Calculated properties

We ran DFT-r2SCAN on Pd8Sr2P in Amm2, orthorhombic and found that its mean Bader basin volume (Sr) is 17.6 Å³, its mean Bader basin volume (Pd) is 19.3 Å³ and its mean Bader basin volume (P) is 15.5 Å³.
We ran DFT-r2SCAN on ordered Sc2SbTe0.5Se0.5 in P2/m, monoclinic and found that its mean Bader basin volume (Sc) is 12.2 Å³, its mean Bader basin volume (Sb) is 37.7 Å³, its mean Bader basin volume (Te) is 37.4 Å³ and its mean Bader basin volume (Se) is 32.3 Å³.
When Rh4Zr3Si4 in Immm, orthorhombic is calculated with DFT-r2SCAN, the mean Bader basin volume (Zr) is 13.5 Å³, the mean Bader basin volume (Rh) is 18.1 Å³ and the mean Bader basin volume (Si) is 14.7 Å³.
When Ga4IrRh3Ca2 in P-4m2, tetragonal is calculated with DFT-r2SCAN, the mean Bader basin volume (Ca) is 13.5 Å³, the mean Bader basin volume (Rh) is 22.9 Å³, the mean Bader basin volume (Ir) is 23.6 Å³ and the mean Bader basin volume (Ga) is 15.4 Å³.
We ran DFT-r2SCAN on α-Mg2P2O7 in P21/c, monoclinic and found that its mean Bader basin volume (Mg) is 4.9 Å³, its mean Bader basin volume (P) is 2.7 Å³ and its mean Bader basin volume (O) is 14.9 Å³.
When IrYSrO6 in P-31c, trigonal is calculated with DFT-r2SCAN, the mean Bader basin volume (Sr) is 17.7 Å³, the mean Bader basin volume (Y) is 12.8 Å³, the mean Bader basin volume (Ir) is 10.1 Å³ and the mean Bader basin volume (O) is 15.8 Å³.
When Li4Mn3SbP4O16 in P1, triclinic is calculated with r²SCAN+U, the mean Bader basin volume (Li) is 3.1 Å³, the mean Bader basin volume (Mn) is 11.2 Å³, the mean Bader basin volume (Sb) is 23.5 Å³, the mean Bader basin volume (P) is 2.8 Å³ and the mean Bader basin volume (O) is 15.1 Å³.
When Sc4Zn3Al in R-3m is calculated with DFT-r2SCAN, the mean Bader basin volume (Sc) is 12.4 Å³, the mean Bader basin volume (Zn) is 24.4 Å³ and the mean Bader basin volume (Al) is 26.8 Å³.
We ran DFT-r2SCAN on Zn6PdNiBa2 in Fm-3m, cubic and found that its mean Bader basin volume (Ba) is 27.5 Å³, its mean Bader basin volume (Ni) is 16.4 Å³, its mean Bader basin volume (Pd) is 23.5 Å³ and its mean Bader basin volume (Zn) is 21.1 Å³.
We ran DFT-r2SCAN on Au2IrLa3 in C2/m, monoclinic and found that its mean Bader basin volume (La) is 22.9 Å³, its mean Bader basin volume (Ir) is 33.0 Å³ and its mean Bader basin volume (Au) is 34.9 Å³.
We ran DFT-r2SCAN on AlAu4Ag2Ba2 in I4/mmm, tetragonal and found that its mean Bader basin volume (Ba) is 24.6 Å³, its mean Bader basin volume (Ag) is 23.1 Å³, its mean Bader basin volume (Au) is 28.6 Å³ and its mean Bader basin volume (Al) is 9.2 Å³.
When ordered Ba0.5Sr0.5Pt4B in P6/mmm, hexagonal is calculated with DFT-r2SCAN, the mean Bader basin volume (Ba) is 20.4 Å³, the mean Bader basin volume (Sr) is 17.9 Å³, the mean Bader basin volume (Pt) is 19.2 Å³ and the mean Bader basin volume (B) is 6.4 Å³.